DFT results

With r2SCAN+rVV10, we obtain for the reaction OH(surface) + 1/2 Cl2(g) → Cl(surface) + 1/2 O2(g) + 1/2 H2(g) on GaN(10-10), with one OH on each top Ga and one H on each top N, after replacing 6.1 OH per nm² by Cl (0.99 nm² cell) (remark: not checked against measurements) a cumulative average reaction energy up to this coverage, starting from zero of 1.09 eV.

With HSE06//r2SCAN+rVV10, we obtain for the reaction H(g) → H(surface) on H-adsorbed GaAs(110) (θ = 11.8 H/nm², initially adsorbate-free surface) (1.35 nm² supercell) (remark: r2SCAN+rVV10 missed its lab check on metals; a rebuilt layer, which a real surface needn't reach) a cumulative average reaction energy up to this coverage, starting from zero of -2.28 eV.

Calculations on the reaction O(surface) + H2S(g) → S(surface) + H2O(g) on initially bare rutile TiO2(110), after replacing 3.5 O per nm² by S (1.15 nm² cell) with RPBE//r2SCAN+rVV10 (remark: not checked against measurements; sensitive to the slab's thickness) yield a cumulative average reaction energy up to this coverage, starting from zero of 0.79 eV and an interval-averaged reaction energy (coverage from 2.6/nm² to the current coverage) of 0.66 eV.

With r2SCAN+rVV10, we obtain for the reaction O(g) → O(surface) on O adsorbed at 3.1 per nm² on Ge(100)-(2×1) with one H terminating each dimer atom (1.28 nm² supercell) (remark: this method missed its lab check on metals; a rebuilt layer, which a real surface needn't reach) a cumulative average reaction energy up to this coverage, starting from zero of -5.50 eV.

With RPBE//r2SCAN+rVV10, we obtain for the reaction NH3(g) → N(surface) + 3/2 H2(g) on initially clean Rh(100) after adsorption of 7.0 N atoms per nm² (1.15 nm² supercell) (remark: r2SCAN+rVV10 missed its lab check; r2SCAN+rVV10's magnetism here may be an artefact) a cumulative average reaction energy up to this coverage, starting from zero of 0.73 eV.

Calculations on the reaction HBr(g) → HBr(surface, split or whole) on pristine rutile SnO2(110) after adsorption of 7.0 HBr/nm² (1.29 nm² supercell) with r2SCAN+rVV10 (remark: not checked against measurements; a rebuilt layer, which a real surface needn't reach; sensitive to the slab's thickness) yield a cumulative average reaction energy up to this coverage, starting from zero of -1.64 eV and an interval-averaged reaction energy (coverage from 4.7/nm² to the current coverage) of -0.62 eV.

Calculations on the reaction O(surface) + 1/2 S2(g) → S(surface) + 1/2 O2(g) on initially bare rutile GeO2(110), after replacing 8.4 O per nm² by S (1.07 nm² supercell) with r2SCAN+rVV10 (remark: not checked against measurements; a rebuilt layer, which a real surface needn't reach; sensitive to the slab's thickness) yield a cumulative average reaction energy up to this coverage, starting from zero of 1.83 eV.

With HSE06//r2SCAN+rVV10, we obtain for the reaction 1/2 H2(g) → H(surface) on diamond(111), with one H on each top C atom, after adsorbing 4.6 H per nm² (0.88 nm² cell) (remark: r2SCAN+rVV10 missed its lab check on metals; a rebuilt layer, which a real surface needn't reach) a cumulative average reaction energy up to this coverage, starting from zero of 0.83 eV and an interval-averaged reaction energy (coverage from 2.3/nm² to the current coverage) of 0.52 eV.

Calculations on the reaction H(g) → H(surface) on rearranged clean β-Si3N4(0001) + 4.0 H(ads) per nm² (1.50 nm² supercell) with r2SCAN+rVV10 (remark: not checked against measurements; its edge-sharing tetrahedra may be unusually reactive) yield a cumulative average reaction energy up to this coverage, starting from zero of -3.76 eV.

With RPBE//r2SCAN+rVV10, we obtain for the reaction OH(surface) + HF(g) → F(surface) + H2O(g) on tetragonal SrTiO3(001) in a reconstructed, hydroxylated SrO-terminated form with OH shared between two Sr and lattice OH, after F substitution of 5.0 OH nm⁻² (1.21 nm² supercell) (remark: not checked against measurements) a cumulative average reaction energy up to this coverage, starting from zero of -0.76 eV and an interval-averaged reaction energy (coverage from 3.3/nm² to the current coverage) of -0.67 eV.

With rev-vdW-DF2//r2SCAN+rVV10, we obtain for the reaction HBr(g) → Br(surface) + 1/2 H2(g) on Br-adsorbed ZrN(100) (θ = 4.8 Br/nm², initially adsorbate-free surface) (0.84 nm² supercell) (remark: not checked against measurements) a cumulative average reaction energy up to this coverage, starting from zero of -2.16 eV.

Calculations on the reaction 1/2 Br2(g) → Br(surface) on Br-adsorbed InP(110) (θ = 1.4 Br/nm², initially adsorbate-free surface) (1.47 nm² supercell) with HSE06//r2SCAN+rVV10 (remark: r2SCAN+rVV10 missed its lab check on metals) yield a cumulative average reaction energy up to this coverage, starting from zero of -1.24 eV.